Simulation summary

Compound, Space group, Case, Functional, Remark, Result
δ-ZnCl2(100), -, "ligand transfer Cl* + Sn(acac)2 → acac* + SnCl(acac), which hands acac to a top Zn atom (originally bonded to 4 Cl), 1.82 nm² cell", RPBE//r²SCAN+rVV10, not checked against measurements, "adsorption energy before reaction (negative if bound) 0.58 eV; reaction energy (from the separated reactants to the adsorbed products, before desorption) 1.95 eV; reaction energy (from the separated reactants to the separated products, in the surface's lowest form found) 0.25 eV"
bare Mo(110), -, "N atom (in C4H12N2Ti; bonded to 2 C and Ti) of the adsorbed product of the step Ti(NMe2)3* → Ti(NMe2)2* + NMe2* (earlier: Ti(NMe2)4 dissociates at its bond to NMe2), coverage 0.89 per nm²", PBEsol ΔSCF on r²SCAN+rVV10 geometries, not checked against measurements; the product may have lower forms; the hole is probably overscreened in this small cell, "core-level N 1s binding-energy shift (relative to N bonded to 2 C and Ti in gaseous Ti(NMe2)4, after adding the adsorbate-free surface's work function) -0.22 eV"
non-crystalline MgSiO₃, -, "reaction Si-O + H2 → Si-H + H-O of one molecule with one Si-O bond, lowest-lying among such bonds considered", rev-vdW-DF2 on r²SCAN+rVV10 geometries, the same calculation in r2SCAN+rVV10 missed its lab check on reaction energies; a learned potential made the glass; the search is unsure in glasses with a metal, "reaction energy (from the free gas and the empty glass, negative if favourable) 0.21 eV"
3C-SiC, F4̄3m, "O_C–Hᵢ complex, 3C polytype, charge +1, C2v symmetry, local vibrational mode: the highest of 3", PBEsol at r²SCAN's lattice, -, "harmonic wavenumber (90-site cell, one k-point) 1909 cm-1"
amorphous In-Ga-Zn oxide (In:Ga:Zn = 5:1:6), -, "Zn atom (bonded to 4 O; 2.41 Å from the defect) at interstitial H (charge -1; as a hydroxyl; nearest metals Zn at 2.4 Å, Zn at 2.4 Å, Zn at 2.4 Å, Ga at 2.6 Å and In at 2.7 Å)", r2SCAN, "such values missed their lab check; a learned potential made the glass; it may ionize in a larger cell; metals trap two of the electrons, and in HSE06 such forms are almost never as stable as charge +1; includes a lasting rearrangement of the glass", quadrupole coupling C_Q of ⁶⁷Zn -16.5 MHz; field-gradient asymmetry η 0.46
amorphous In-Ga oxide (In:Ga = 2:1), -, "In atom (bonded to 5 O and 1 H; to 6 O without the defect; 2.12 Å from the defect) at an O vacancy holding one H (charge +1; as H on metal; the missing O was bonded to 4 In; nearest metals In at 2.0 Å, In at 2.2 Å, In at 2.3 Å, In at 2.6 Å and In at 3.6 Å)", LAK on r²SCAN geometries, "such values missed their lab check, which had only other elements; a learned potential made the glass; the sign means little, as η is near 1", quadrupole coupling C_Q of ¹¹⁵In -206 MHz
SiO₂-on-Si₃N₄ structure, -, Si atom (bonded to 4 N at 1.66 to 1.85 Å; 2.8 Å from the defect's centre; 4.5 Å into the amorphous Si3N4 from the other interface) at a Si dangling bond (backed by three N) with Sb in place of the Si (charge +1; spin moment 1 μB; 6.7 Å into the amorphous Si3N4 from the interface) in a stack, PBEsol ΔSCF on HSE06 geometries, atoms' shifts narrowly missed their lab check; one small model of the interface; the frozen core made Si's shifts 12% too large in test molecules, initial-state part of the Si 2p shift (relative to the same atom without the defect) 0.45 eV; final-state (screening) part of the Si 2p shift (relative to the same atom without the defect) -0.23 eV
monoclinic HfO2, P21/c, "Sn on Hf's site next to Ta on Hf's site, charge +1, atom: O with 1 Sn at 2.07 Å, 1 Ta at 2.07 Å and 1 Hf at 2.10 Å, 2.1 Å from the defect", PBEsol ΔSCF on r²SCAN geometries, such values missed their lab check, core-level O 1s binding-energy shift (relative to the same site in the perfect crystal) 0.48 eV; core-level O 1s binding-energy shift (relative to the mean over O's sites in the perfect crystal) 0.24 eV
t-phase Hf₀.₅Zr₀.₅O₂ (space group P42/nmc) with 6.25 cation% La and 3.12 cation% W, -, "fully relaxed Zr₁₅Hf₁₄La₂WO₆₄ supercell, one special quasi-random structure", LDA, not checked against measurements, shortest edge of the pseudocubic cell 5.060 Å; middle edge of the pseudocubic cell 5.063 Å; longest edge of the pseudocubic cell 5.140 Å
amorphous In-Ga-Zn-O (In:Ga:Zn = 1:2:1), -, "O atom (bonded to 1 In and 2 Ga; 2.88 Å from the defect) at an O vacancy holding two H (charge +2; as one H on metal and a hydroxyl; the missing O was bonded to 2 Ga and 1 Zn; nearest metals Ga at 1.7 Å, Zn at 2.1 Å, Ga at 2.9 Å, Ga at 3.1 Å and Zn at 3.3 Å)", HSE06 on r²SCAN geometries, such values missed their lab check; a learned potential made the glass; includes a lasting rearrangement of the glass, quadrupole coupling C_Q of ¹⁷O 6.18 MHz
amorphous InGaZnO₄ with a low mass density of 5.24 g cm⁻³, -, "O atom (of a hydroxyl; neighbours Ga at 1.88 Å (which has 4 O), In at 2.18 Å (6 O); H at 0.969 Å; 0.97 Å from the defect) at interstitial H (charge +1; as a hydroxyl; nearest metals Ga at 2.4 Å, In at 2.6 Å, Zn at 2.7 Å, Ga at 2.9 Å and Zn at 3.4 Å)", LAK with a full core hole on r²SCAN geometries, such values missed their lab check; a learned potential made the glass, shift of the onset of the O K-edge absorption (relative to the same atom without the defect) 2.27 eV; shift of the centroid of the O K-edge absorption (relative to the same atom without the defect) 0.96 eV
MgZnO₂, Pmc2₁, "Cr_Mg, alloy with ordered site occupancies", HSE06, -, "distance from the Cr atom to its nearest neighbour, O (charge +2) 1.78 Å; displacement of the Cr atom from the lattice site (charge +2) 0.01 Å; distance from the Cr atom to its nearest neighbour, O (charge +1) 1.88 Å; displacement of the Cr atom from the lattice site (charge +1) 0.07 Å; distance from the Cr atom to its nearest neighbour, O (charge 0) 1.97 Å; displacement of the Cr atom from the lattice site (charge 0) 0.02 Å"
"AlN in the flat-layer P6_3/mmc-type hexagonal structure (planarity imposed), with Ca on 8.33% and Zr on 8.33% of cation sites", -, "in-plane cell vectors of the wurtzite phase's (0001) plane scaled by -1% biaxial strain, one special quasi-random Al₄₀Ca₄Zr₄N₄₈ cell", r²SCAN+rVV10, -, mean Bader charge of Al 2.51 e; mean Bader charge of Ca 1.35 e; mean Bader charge of Zr 2.31 e; mean Bader charge of N -2.40 e
antiparallel-stacked AlTe bilayer (GaSe structure) in AbbA/CbbC stacking, -, "sites labeled bottom to top, uppercase for anions and lowercase for cations", r²SCAN+rVV10, not checked against measurements, valence band maximum relative to the vacuum above (at 0.12 of the way from Γ to K) -5.239 eV; share of the valence band maximum on layer 1 from the bottom 50 %; share of the valence band maximum on layer 2 from the bottom 50 %; conduction band minimum relative to the vacuum above (at 0.91 of the way from Γ to M) -3.566 eV; share of the conduction band minimum on layer 1 from the bottom 50 %; share of the conduction band minimum on layer 2 from the bottom 50 %
monoclinic ZrO₂, -, "C_O–Ti_Zr complex, charge -1, spin 1/2, on the O site with 4 Zr at a mean 2.21 Å, about C1 symmetry, nucleus: Zr with 6 O at 2.04 to 2.30 Å and 1 C at 2.35 Å, 2.35 Å from the atom with the most spin", HSE06, this charge is never the stable one, net spin on the atom (in its Voronoi cell) 0.084 electrons; net s spin on the atom (in its PAW sphere) 0.014 electrons; net p spin on the atom (in its PAW sphere) 0.008 electrons; net d spin on the atom (in its PAW sphere) 0.048 electrons; net f spin on the atom (in its PAW sphere) 0.002 electrons
cleavage of ZrHF₃* into ZrF₃* + H* on a D0₂₃ ZrAl₃(110) slab terminated by Al, -, -, RPBE//rev-vdW-DF2, this method puts whole depositions too far uphill, reaction energy (each species adsorbed separately) 0.36 eV
Hf-doped cubic SrTiO₃ (Pm-3m) with 3.7% of the Ti sites substituted (6.2×10²⁰ cm⁻³), -, "periodic dopants in charge state q = 0, undoped lattice parameters from r2SCAN, w/o SOC", r2SCAN, not checked against measurements; forms that distort the whole host were lower, number of free carriers per dopant in the host's bands 0.00
"SiO₂(101) (α-cristobalite, 4.9 single silanols/nm²)", -, "band of the O-H stretch of weakly hydrogen-bonded OH bonded to Si (the higher in wavenumber of 2 such; 3 modes per cell) at the reacting site before the step O-H* + MoCl5 → O-MoCl4* + HCl, lateral cell size 1.6 nm²", rev-vdW-DF2, such values missed their lab check in r2SCAN+rVV10, harmonic wavenumber (intensity-weighted mean) 3622 cm-1
4H-SiC (P63mc) with Be on 6.25% of the Si sites (3.0×10²¹ cm⁻³), -, "periodic array of neutral dopants, site beside 4 C (hexagonal), at the undoped r2SCAN lattice, a competing form, moved to the site beside 4 C (quasi-cubic), site symmetry 3m", r2SCAN, not checked against measurements, energy relative to the preferred form with site symmetry 3m 0.06 eV; mean nearest-neighbor distance of Be 1.918 Å; shortest nearest-neighbor distance of Be 1.804 Å; longest nearest-neighbor distance of Be 1.956 Å; displacement of Be from the lattice site 0.10 Å
c-BN, -, "Bᵢ, μ_tot(q = +2) = 1 μB, μ_tot(q = +1) = 0 μB", DD-r²SCAN + one-dimensional multiphonon theory with HSE06 coupling, "one charge is never the lowest (negative U); one vibration describes it poorly; such values missed their lab check badly, and real capture can be far faster", direct multiphonon capture cross-section at 300 K (hole capture at charge +1) 4.5e-18 cm²
amorphous Si₃N₄ surface terminated with 4.3 NH₂ and 4.3 NH per nm², -, "etch step (*N)2SiF2 + HF(g) + HF(g) → (*N)SiF3 + *NH + HF(g) (HF breaking the Si-N back bond, with a second HF as the proton's relay; once the site has reacted with 1 HF), fourfold-coordinated Si, initially 1.59/1.60 Å from its F neighbors and 1.71/1.73 Å from its N neighbors, 1.71 Å bond dissociates, 1.16 nm² simulation cell", HSE06-D3(BJ)//r²SCAN+rVV10, "r2SCAN+rVV10 missed its lab check on barriers; a higher saddle may lie on the way; its edge-sharing tetrahedra may be unusually reactive; one patch of a glass that a learned potential made; one site of one small amorphous model; the surface is metastable, as it has a lower form", transition-state energy (relative to the separated reactants) -0.20 eV; reverse barrier (from the adsorbed products) 1.18 eV
TiBr₄ adsorbed on an aluminum-terminated Al₃Ti(110) slab precovered with 7.1 bromine atoms per nm², -, simulation cell of 1.4 nm² in the surface plane, rev-vdW-DF2, the surface itself rearranges; the layer has a lower arrangement that the search missed; may include a further rebuilding of the surface, net Bader charge on the adsorbate -0.01 e; work function change on adsorption -0.05 eV; highest harmonic wavenumber of the adsorbate 386 cm-1
bare Ag(111), -, "ordered monolayer of the thiol C11H25NS (R-SH → RS* + ½ H2, R = 11-aminoundecyl), 4.63 molecules per nm², 1 per cell", rev-vdW-DF2, this kind of calculation missed its lab check; without the metal adatoms that real thiolates bind; such tilts were far too large, tilt of the tails from the surface normal 38 degrees
a 6-layer stack of WS2 in AbA BcB CaC BcB CaC AbA stacking, -, "sites lettered from the bottom, anions in capitals", rev-vdW-DF2, not checked against measurements, spacing between the facing atomic planes of layers 1 and 2 (from the bottom) 3.051 Å; spacing between the facing atomic planes of layers 2 and 3 (from the bottom) 3.050 Å; spacing between the facing atomic planes of layers 3 and 4 (from the bottom) 3.051 Å; spacing between the facing atomic planes of layers 4 and 5 (from the bottom) 3.051 Å; spacing between the facing atomic planes of layers 5 and 6 (from the bottom) 3.051 Å